SrRu$_{2}$P$_{2}$ (Fmmm) | DFT (r2SCAN) | unit cell dimension a: 5.703 Å | unit-cell parameter b: 5.702 Å | lattice parameter c: 11.32 Å | crystal density: 6.346 g/cm³ | average distance from each atom to its closest neighbor: 2.512 Å | mean interatomic distance between strontium and its 22 nearest neighbouring atoms: 3.564 Å
La$_{3}$TaO$_{7}$ (C222$_{1}$) | DFT (PBEsol) | unit cell dimension a: 7.667 Å | unit-cell parameter b: 10.98 Å | lattice parameter c: 7.779 Å | crystal density: 7.194 g/cm³ | average distance from each atom to its closest neighbor: 2.151 Å
Ba$_{2}$SH$_{2}$ (P$\bar{3}$m1), P = 3 GPa | DFT (r2SCAN) | unit cell dimension a: 4.400 Å | lattice parameter c: 7.188 Å | crystal density: 4.253 g/cm³ | average distance from each atom to its closest neighbor: 2.741 Å | distance from barium to the closest atom in its first coordination shell: 2.644 Å | maximum first-shell bond length around barium: 2.694 Å
Co$_{2}$AlGe$_{2}$ (P$\bar{3}$m1) | DFT (r2SCAN) | unit cell dimension a: 4.023 Å | lattice parameter c: 4.721 Å | crystal density: 7.281 g/cm³ | average distance from each atom to its closest neighbor: 2.375 Å | distance from germanium to the closest atom in its first coordination shell: 2.360 Å | maximum first-shell bond length around germanium: 2.833 Å